Within r2SCAN meta-GGA, α-PbO2-type SnO2 [Pbcn] is found to have a lowest Γ-point phonon frequency excluding acoustic modes (imaginary reported as negative) of 144.4 cm^-1.